| compound | space group | system | functional | remark | result |
|---|---|---|---|---|---|
| YAG (Y3Al5O12) | Ia-3d | As on O's site | r²SCAN with HSE06 band edges | such peaks were too low in GaN; this method missed its lab check on levels | photoluminescence peak energy for radiative recombination of a valence-band hole with the defect in charge state -1 3.02 eV |
| tetragonal MgF₂ | - | point defect Zn(Mg) | r²SCAN with HSE06 band edges + a polaron self-interaction correction | such peaks were too low in GaN | peak emission energy Eem for electron capture at charge +1 (if radiative) 5.57 eV |
| polar orthorhombic ZrO₂ | - | point defect Se(O), on the 4a site with 3 Zr + 1 O neighbours at a mean 2.23 Å | r²SCAN with HSE06 band edges | such peaks were too low in GaN | peak emission energy Eem for electron capture at charge +2 (if radiative) 0.95 eV |
| zinc blende SiC | - | point defect Fe(Si) | r²SCAN with HSE06 band edges | such peaks were too low in GaN; this method missed its lab check on levels | peak emission energy Eem for electron capture at charge +1 (if radiative) 0.98 eV |
| alpha-Ga2O3 | R-3c | P on O's site | r²SCAN with HSE06 band edges | such peaks were too low in GaN; this method missed its lab check on levels | photoluminescence peak energy for radiative recombination of a valence-band hole with the defect in charge state -1 2.23 eV |
| GaInZnO₄ | R3m, rhombohedral | point defect Rh(Ga) | r²SCAN with HSE06 band edges | such peaks were too low in GaN | peak emission energy Eem for electron capture at charge +1 (if radiative) 0.96 eV |
| cubic TiSrO₃ | - | point defect Ni(Ti) | r²SCAN with HSE06 band edges | such peaks were too low in GaN; this method missed its lab check on levels | peak emission energy Eem for electron capture at charge 0 (if radiative) 0.91 eV |
| 2H-WS2 | P63/mmc | Zr on W's site | r²SCAN+rVV10 with HSE06 band edges | such peaks were too low in GaN | photoluminescence peak energy for radiative recombination of a valence-band hole with the defect in charge state -2 0.80 eV |